Calculated properties

compound	case	theory	dTS(C–H) of the bond cleaved in the reaction [Å]	dTS(C–Cu) of the bond cleaved in the reaction [Å]	dTS(S–Cu) of the bond cleaved in the reaction [Å]	lower bound on the imaginary frequency of the transition state [cm⁻¹]	ZPE correction to Ea [eV]
pristine Cu(111)	reaction C4H9S* → C4H8S + H* at a full inhibitor layer of diethyl sulfide (bound by Et2S → C4H9S* + ½ H2; 2.7 per nm²), in-plane cell area 1.48 nm²	r2SCAN+rVV10	1.56	2.19	2.31	1013	-0.18